First-principles data

Task: estimate the r2SCAN+rVV10 result for AlN (wurtzite), Mg content 8.33% and Hf content 8.33% of cation sites ((0001) film, +3% epitaxial strain, one Al40Mg4Hf4N48 SQS supercell).
Answer: average Bader charge of Al 2.49 e, average Bader charge of Mg 1.70 e, average Bader charge of Hf 2.35 e and average Bader charge of N -2.42 e

Task: estimate the r2SCAN+rVV10 result for zinc blende Al0.67Sc0.33N with P on 8.33% of the anion sites (zero external stress, random alloy modelled by one Al32Sc16P4N44 SQS).
Answer: average Bader charge of Al 2.46 e, average Bader charge of Sc 1.88 e, average Bader charge of N -2.27 e and average Bader charge of P -2.22 e

Q: What does r2SCAN+rVV10 give for Er-doped layered hexagonal AlN (50% of cation sites, layers held flat) (zero external stress, random alloy modelled by one Al24Er24N48 SQS)?
A: The average Bader charge of Al is 2.48 e, the average Bader charge of Er is 1.90 e and the average Bader charge of N is -2.19 e.

Q: What does r2SCAN+rVV10 give for monoclinic (P21/c) HfO2 with Al on 12.5% and Si on 6.25% of cation sites and compensating vacancies on 3.12% of O sites (zero external stress, random alloy modelled by one Hf26Al4Si2O62 SQS)?
A: The average Bader charge of Al is 2.59 e, the average Bader charge of Hf is 2.72 e, the average Bader charge of Si is 3.30 e and the average Bader charge of O is -1.41 e.

Q: What does r2SCAN+rVV10 give for AlN (wurtzite), Zn content 12.5% and Ti content 12.5% of cation sites (zero external stress, random alloy modelled by one Al36Zn6Ti6N48 SQS)?
A: The average Bader charge of Al is 2.50 e, the average Bader charge of Ti is 2.04 e, the average Bader charge of Zn is 1.11 e and the average Bader charge of N is -2.27 e.

Task: estimate the r2SCAN+rVV10 result for AlN (wurtzite), Ca content 8.33% and Si content 8.33% of cation sites ((0001) film, -1% epitaxial strain, one Al40Ca4Si4N48 SQS supercell).
Answer: average Bader charge of Al 2.50 e, average Bader charge of Ca 1.41 e, average Bader charge of Si 3.14 e and average Bader charge of N -2.46 e

Q: What does r2SCAN+rVV10 give for AlN (wurtzite), Cr content 41.7% of cation sites (zero external stress, random alloy modelled by one Al28Cr20N48 SQS) (remark: an electronic state is unsure)?
A: The average Bader charge of Al is 2.50 e, the average Bader charge of Cr is 1.55 e and the average Bader charge of N is -2.10 e.

Q: What does r2SCAN+rVV10 give for B3 (zinc blende) Al0.67Sc0.33N containing 12.5 at.% substitutional Ca (cation-site basis) and 4.17% compensating V_N (N-site basis) (zero external stress, random alloy modelled by one Al26Sc16Ca6N46 SQS)?
A: The average Bader charge of Al is 2.46 e, the average Bader charge of Sc is 1.86 e, the average Bader charge of Ca is 1.42 e and the average Bader charge of N is -2.22 e.

Q: What does r2SCAN+rVV10 give for Al,Gd-codoped polar orthorhombic (Pca2_1) Hf0.5Zr0.5O2 with Al on 6.25% and Gd on 6.25% of the cation sites and compensating vacancies on 3.12% of the O sites (zero external stress, random alloy modelled by one Hf14Zr14Al2Gd2O62 SQS)?
A: The average Bader charge of Al is 2.59 e, the average Bader charge of Hf is 2.72 e, the average Bader charge of Zr is 2.68 e, the average Bader charge of Gd is 2.20 e and the average Bader charge of O is -1.37 e.

Task: estimate the r2SCAN+rVV10 result for AlN (wurtzite), Sr content 4.17% and Zr content 4.17% of cation sites (zero external stress, random alloy modelled by one Al44Sr2Zr2N48 SQS).
Answer: average Bader charge of Al 2.50 e, average Bader charge of Sr 1.40 e, average Bader charge of Zr 2.31 e and average Bader charge of N -2.44 e

Q: What does r2SCAN+rVV10 give for zinc blende Al0.67Sc0.33N with Lu on 2.08% of the cation sites (stress-free, one quasi-random Al31Sc16LuN48 cell)?
A: The average Bader charge of Al is 2.48 e, the average Bader charge of Sc is 1.86 e, the average Bader charge of Lu is 1.89 e and the average Bader charge of N is -2.26 e.

Q: What does r2SCAN+rVV10 give for rock salt Al0.67Sc0.33N with compensating vacancies on 2.08% of the cation sites and compensating vacancies on 2.08% of the N sites (zero external stress, random alloy modelled by one Al31Sc16N47 SQS)?
A: The average Bader charge of Al is 2.52 e, the average Bader charge of Sc is 1.90 e and the average Bader charge of N is -2.31 e.

Task: estimate the r2SCAN+rVV10 result for wurtzite AlN with Sc on 41.7% of the cation sites ((0001) film at 0% biaxial strain, one quasi-random Al28Sc20N48 cell).
Answer: average Bader charge of Al 2.49 e, average Bader charge of Sc 1.88 e and average Bader charge of N -2.24 e

Q: What does r2SCAN+rVV10 give for monoclinic (P21/c) Hf0.5Zr0.5O2 with Al on 6.25% and Ga on 6.25% of cation sites and compensating vacancies on 3.12% of O sites (zero external stress, random alloy modelled by one Hf14Zr14Al2Ga2O62 SQS)?
A: The average Bader charge of Al is 2.59 e, the average Bader charge of Hf is 2.72 e, the average Bader charge of Zr is 2.67 e, the average Bader charge of Ga is 2.00 e and the average Bader charge of O is -1.36 e.

Q: What does r2SCAN+rVV10 give for AlN (wurtzite), Mg content 16.7% and Ti content 16.7% of cation sites ((0001) film, -1% epitaxial strain, one Al32Mg8Ti8N48 SQS supercell)?
A: The average Bader charge of Al is 2.50 e, the average Bader charge of Mg is 1.69 e, the average Bader charge of Ti is 2.03 e and the average Bader charge of N is -2.29 e.

Task: estimate the r2SCAN+rVV10 result for AlN (wurtzite), Sr content 4.17% and Ti content 4.17% of cation sites (zero external stress, random alloy modelled by one Al44Sr2Ti2N48 SQS).
Answer: average Bader charge of Al 2.50 e, average Bader charge of Sr 1.40 e, average Bader charge of Ti 2.05 e and average Bader charge of N -2.43 e